{"formula": "Al(CH3CH(CH2)CH3)3Cl adsorbate on the (110) face of NiAl terminated by aluminum and nickel", "xc": "optB88-vdW//rev-vdW-DF2", "remark": "the same calculation in rev-vdW-DF2 missed its lab check", "formation energy (reference phases: Al(s), CH4(g), HCl(g), H2(g)) [eV]": 5.03}
{"formula": "CH2 adsorbed on Mo/Si-terminated tetragonal MoSi2(110)", "xc": "r2SCAN+rVV10//rev-vdW-DF2", "remark": "the same calculation in rev-vdW-DF2 missed its lab check", "formation energy w.r.t. CH4(g) + H2(g) [eV]": 0.59}
{"formula": "adsorbed CHC(CH)OH on Ni(111)", "xc": "optB88-vdW//rev-vdW-DF2", "remark": "the same calculation in rev-vdW-DF2 missed its lab check", "formation energy taking CH4(g), H2O(g) and H2(g) as reference states [eV]": 3.46}
{"formula": "adsorbed CH2C(O)O on Cu(111)", "xc": "r2SCAN+rVV10//rev-vdW-DF2", "remark": "the same calculation in rev-vdW-DF2 missed its lab check", "formation energy taking CH4(g), H2O(g) and H2(g) as reference states [eV]": 3.00}
{"formula": "star-C4 adsorbed on Si-terminated tetragonal WSi2(112)", "case": "star-C4: three bare carbon atoms around a fourth", "xc": "optB88-vdW//rev-vdW-DF2", "remark": "the same calculation in rev-vdW-DF2 missed its lab check; the surface itself rearranges", "formation energy w.r.t. CH4(g) + H2(g) [eV]": 7.74}
{"formula": "Ni(CH3N(CH2)CH2CH(CH3)O) adsorbed on Ni-terminated δ-Ni2Si(100) (axes b < a < c)", "xc": "RPBE//rev-vdW-DF2", "remark": "the same calculation in rev-vdW-DF2 missed its lab check", "formation energy E_f with respect to solid nickel and gaseous CH4, NH3, H2O and H2 [eV]": 6.08}
{"formula": "atomic H adsorbed on Mo(110) precovered with 4.6 CN per nm²", "case": "1.75 nm² cell", "xc": "optB88-vdW//rev-vdW-DF2", "remark": "the same calculation in rev-vdW-DF2 missed its lab check on clean surfaces", "ΔE_f (vs. H2(g)) [eV]": -0.48}
{"formula": "defect of charge +2 consisting of holes self-trapped as a peroxide in an amorphous oxide of indium, gallium and zinc in the atomic ratio 1:4:1", "case": "on atoms within a few Å of an O site at the top of the valence band, originally bonded to Ga at 1.86 Å, Zn at 2.01 Å, Zn at 2.03 Å, Zn at 2.19 Å, Fermi level at the conduction band minimum, against the perfect film", "xc": "HSE06 (relaxed in HSE06)", "remark": "a learned potential made the glass; not checked against measurements, and a related check on crystals missed; one site in one model", "E^f (q = +2) [eV]": 4.13}
{"formula": "adsorbed CH2C(O)CHC(CH2)O on Ru(10-11)", "xc": "rev-vdW-DF2", "remark": "this method missed its lab check", "formation energy taking CH4(g), H2O(g) and H2(g) as reference states [eV]": 3.24}
{"formula": "Al(CH3CH(CH2)CH3)Cl on the Al-terminated Al3Ti(110) surface", "xc": "RPBE//rev-vdW-DF2", "remark": "the same calculation in rev-vdW-DF2 missed its lab check", "formation energy (reference phases: Al(s), CH4(g), HCl(g), H2(g)) [eV]": 1.48}
{"formula": "O2_i molecule in a-In-Ga-Zn-O at an In:Ga:Zn atomic ratio of 3:1:1", "case": "at a site beside a void where it rests at charge 0 as a triplet O2 molecule, with O bonded to no metal, and O bonded to no metal, Fermi level at the conduction band minimum, against O2 gas", "xc": "HSE06 hybrid DFT", "remark": "a learned potential made the glass; not checked against measurements, and a related check on crystals missed; without dispersion; one site in one model; includes a lasting rearrangement of the glass", "E^f (q = 0) [eV]": 0.75, "E^f (q = -1) [eV]": 0.47}
{"formula": "interstitial H near the interface of HfO2 on Si(001)", "case": "0.6 Å into the Si from interface 1, the upper (001) face of Si against HfO2, bonded to 1 O at charge +1, bonded to 1 Hf + 1 Si at charge -1, Fermi level at the VBM of Si, against H2 molecules", "xc": "HSE06 hybrid DFT", "remark": "one site in one model; not checked against measurements", "defect formation energy E_f for q = 0 [eV]": 1.23, "defect formation energy E_f for q = -1 [eV]": 1.72}